First-principles data

4H-SiC (P6$_{3}$mc, No. 186), O$_{\mathrm{C}}$-N$_{\mathrm{C}}$ pair, ground-state configuration in each charge state
functional: HSE06
remark: the pair may not be bound; its two charges lie on unlike sites or axes; not checked against measurements
(2+/+) thermodynamic transition level above the valence band edge: 1.69 eV
∂(ε(+2/+1) − E$_{VBM}$)/∂P: 11 meV/GPa
rate of change with pressure of E$_{C}$ − E$_{T}$ for the (+2/+1) level: -9 meV/GPa

baddeleyite-type HfO$_{2}$, v$_{\mathrm{O}}$-F$_{\mathrm{O}}$ pair, ground-state configuration in each charge state
functional: HSE06
remark: not checked against measurements
(0/−) thermodynamic transition level above the valence band edge: 5.38 eV
∂(ε(0/-1) − E$_{VBM}$)/∂P: 7 meV/GPa
rate of change with pressure of E$_{C}$ − E$_{T}$ for the (0/-1) level: -7 meV/GPa